Pd3AgZn2Te2 (Pmma) by r2SCAN+rVV10 -> calculated bandgap 0.00 eV
Li3AgF6 (R-3) by r2SCAN -> volume per atom 11.0 Å3/atom
Cs2ZnFeO4 (I-4) by r2SCAN+U -> max. atomic moment 3.24 μB, saturation magnetization 0.32 T, magnitude of the spin polarisation of the Fermi-level density of states 100 %, energy gain of the FM state over the most stable alternative spin configuration 4 meV per magnetic atom
Mn2Ir3 (I4/mmm) by r2SCAN -> volume per atom 13.7 Å3/atom
Li14Si5 (R-3m) by PBE -> volume per atom 14.4 Å3/atom
CoFeO2(OH)2 (P21/c) by r2SCAN+rVV10 -> max. atomic moment 3.77 μB, saturation magnetization 0.00 T, energy gain of the FM state over the most stable alternative spin configuration -178 meV per magnetic atom
CrV2O5 (Cc) by r2SCAN+U -> max. atomic moment 2.43 μB, saturation magnetization 0.86 T, energy gain of the FM state over the most stable alternative spin configuration 5 meV per magnetic atom
GdV2B6 (P6/mmm) by r2SCAN -> ΔH_f -0.70 eV per atom